DFT results

Q: What does r2SCAN+rVV10 give for PdTl₂BrCl₃ (Amm2)?
A: The m_e*[001] is 0.59 m0, the electron effective mass along [010] is 0.66 m0 and the electron effective mass along a is 3.6 m0.

Task: estimate the r2SCAN meta-GGA result for RbCuO (I4/mmm).
Answer: in-plane electron effective mass m*_ab 0.40 m0 and m_e*[001] 2.6 m0

Q: What does r2SCAN+rVV10 give for ErGdCs₂Te₄ (P3̄m1)?
A: The in-plane electron effective mass m*_ab is 0.51 m0 and the m_e*[001] is 0.68 m0.

Task: estimate the r2SCAN+rVV10 result for C₁₅H₁₈INO (P1̄).
Answer: effective electron mass at 6° to the [011̄] direction 12 m0, effective electron mass at 9° to the [11̄1̄] direction 23 m0 and effective electron mass at 15° to the [111] direction 38 m0

Task: estimate the r2SCAN meta-GGA result for Ag₂SiF₈ (C2/m).
Answer: electron effective mass at 6° from the c axis 3.0 m0, electron effective mass along [010] 5.0 m0 and effective mass of electrons at an angle of 6° to the normal of the (100) plane 12 m0

Q: What does r2SCAN meta-GGA give for AlZnPSe (R3m)?
A: The in-plane electron effective mass m*_ab is 0.37 m0 and the m_e*[001] is 0.39 m0.

Task: estimate the r2SCAN+U result for V₅Pb₂O₁₂ (P2/c).
Answer: effective mass of electrons at an angle of 24° to the normal of the (100) plane 3.7 m0, effective electron mass at 8° to the [101̄] direction 33 m0 and electron effective mass along [010] 49 m0

Q: What does r2SCAN+U give for MgSc2MoO6 (P1)?
A: The electron effective mass at 5° from the c axis is 3.3 m0 and the effective electron mass at 5° to the a direction is 6.8 m0.